Simulation summary

Q: What does DD-PBE0 on HSE06 geometries give for Si on Al's site next to Zr on Al's site in wurtzite AlN (P63mc) (charge +1, spin 1/2, about C1 symmetry, nucleus: Al with 4 N at 1.86 to 1.95 Å, 3.27 Å from the atom with the most spin) (remark: the sign means little, as η is near 1)?
A: The quadrupole coupling eQVzz/h of ²⁷Al is 4.38 MHz.